DFT results

DFT (PBEsol) gives Si4C (R-3m) a DOS near EF (about ±0.2 eV) of 0.180 states/eV per atom. DFT (PBEsol) gives an In_Ga center in V2RhGa (I4/mmm) (on 1 of 8 sublattice sites) a DOS near EF (about ±0.4 eV) of 0.782 states/eV per atom. HSE06 hybrid DFT predicts that a v_In⁰ center (site 1 of 2) in ScIn4GaN6 (P3) (supercell size: 36 atoms) has a mean radial shift ⟨Δr⟩ of the defect's first neighbours (negative if inward) of 0.183 Å and a largest host-atom relaxation distance of 0.278 Å. HSE06 hybrid DFT gives NiCu(10-11) surface (R-3m) (thickness t = 8.5 Å) a calculated VBM–CBM gap of 0.0 eV. HSE06 hybrid DFT predicts that Zr3Pd2In(110) surface (P4/mmm) (thickness t = 6.6 Å) has a calculated VBM–CBM gap of 0.0 eV. HSE06 hybrid DFT predicts that the (11-20) surface of KPbP (P63mc) (4.1 Å film) has a calculated minimum direct band gap of 1.512 eV. HSE06 hybrid DFT predicts that Nb2CuAl3(10-10) surface (P63/mmc) (thickness t = 13.3 Å) (remark: doubtful: it includes the strain energy of another functional's geometry) has an E_surf of 2.3 J m⁻². DFT (PBEsol) gives a v_In⁰ center (site 6 of 6) in ZnIn6GeN8 (Pm) (supercell size: 32 atoms) a calculated highest occupied to lowest unoccupied eigenvalue gap of 0.000 eV. vdW-DF3-opt1 predicts that Ge3SSe5 (P31m) has a V/N of 22 Å3/atom. AM05 gives Au2Zn3(100) surface (Fdd2) (thickness t = 9.2 Å) a work function Φ of 4.6 eV. HSE06 hybrid DFT predicts that CsVSe3(110) surface (C2221) (thickness t = 12.9 Å) has a calculated VBM–CBM gap of 0.0 eV. HSE06 hybrid DFT predicts that a neutral O vacancy (site 3 of 4) in MgZn6O7 (Imm2) (28-atom cell, from the pure elements) (remark: doubtful: it includes the strain energy of another functional's geometry) has an E_form of 4.0 eV. HSE06 hybrid DFT gives an Ag_Cd center in CdSnPSb (Cc) (dopant: Ag, 10%) a calculated widest band gap in the vicinity of the Fermi level of 0.484 eV and a calculated highest occupied to lowest unoccupied eigenvalue gap of 0.000 eV. r²SCAN+D3(BJ) gives a 2D sheet of ordered HfSe0.5Te1.5 (Pm) (1L nanosheet) a mean distance to the closest neighbouring atom of 2.776 Å, a distance between the outermost atomic planes of 3.557 Å, a cell length a of 3.933 Å and a unit-cell parameter b of 6.798 Å. DFT (PBEsol) predicts that MnCo5 (P4/mmm) (remark: doubtful) has a polycrystalline shear wave velocity of 3.724 km s⁻¹ and a Debye characteristic temperature from elastic data of 567.7 K. r2SCAN meta-GGA gives MoSi2-type Au2Al(100) surface (thickness t = 10.0 Å) a mean distance to the closest neighbouring atom of 2.662 Å, a film thickness (nucleus to nucleus) of 8.257 Å and a minimum interatomic distance of 2.624 Å. DFT (PBEsol) gives Bi substituting for Sn in a sheet of TiNiSnS3 (1 in 6) (remark: doubtful) a work function Φ of 4.5 eV. HSE06 hybrid DFT gives the (110) surface of Pt8Pd (I4/mmm) (11.7 Å film) a work function Φ of 5.8 eV. r2SCAN meta-GGA gives ordered Hf0.75Ti0.25C (Cmce) a calculated VBM–CBM gap of 0.0 eV. r2SCAN meta-GGA gives pyrite-type GeN2(001) surface (thickness t = 9.4 Å) a valence band maximum below the vacuum level of 5.2 eV. r2SCAN meta-GGA gives the (110) surface of ReGaSi (P4/nmm) (4.5 Å film) a calculated VBM–CBM gap of 0.0 eV. HSE06 hybrid DFT predicts that a v_Ta⁰ center (3-fold site) in Ta3GaC2 (P63/mmc) (48-atom supercell, referenced to the pure elements) (remark: doubtful: it includes the strain energy of another functional's geometry) has an E_form of 3.4 eV. HISS+SOC predicts that InGaWO6(100) surface (P-421m) (thickness t = 7.0 Å) (remark: doubtful: the cells may differ in a second way, such as a distortion that only some of them made, so their differences needn't come from the stated change) has a calculated minimum direct band gap of 4.753 eV. r2SCAN meta-GGA predicts that HfZrSn2S8 (C2/m) has a cell length a of 12.83 Å, a unit-cell parameter b of 7.347 Å and a c-axis length of 7.350 Å.